DFT results

With r2SCAN, we obtain for FeNi₂Pd₅ in Pbam a Vzz at the Fe nucleus of -1.88 ×10²¹ V/m², an EFG asymmetry (Fe) of 0.47, a Vzz at the Ni nucleus of 2.85 ×10²¹ V/m², an EFG asymmetry (Ni) of 0.69, a magnitude of e²qQ/h at the Ni site of 11.2 MHz and a frequency of the uppermost Ni NQR line of 6.01 MHz. Calculations on C₃₂H₃₀Si₂ in P-1 with r2SCAN+rVV10 yield a Vzz at the Si nucleus of 3.03 ×10²¹ V/m² and an EFG asymmetry (Si) of 0.05. With r2SCAN+rVV10, we obtain for AlCl₆KRb₂ in Fm-3m a Vzz at the Rb nucleus of 0.00 ×10²¹ V/m², a Vzz at the K nucleus of 0.00 ×10²¹ V/m², a Vzz at the Al nucleus of 0.00 ×10²¹ V/m², a Vzz at the Cl nucleus of 9.47 ×10²¹ V/m², an EFG asymmetry (Cl) of 0.00 and a magnitude of e²qQ/h at the Cl site of 18.7 MHz. Calculations on C10H16BrN2S4Sb in P-1 with r2SCAN+rVV10 yield a Vzz at the Sb nucleus of -18.0 ×10²¹ V/m², an EFG asymmetry (Sb) of 0.11, a magnitude of e²qQ/h at the Sb site of 236 MHz, a frequency of the uppermost Sb NQR line of 70.7 MHz, a Vzz at the Br nucleus of 23.8 ×10²¹ V/m² and an EFG asymmetry (Br) of 0.06.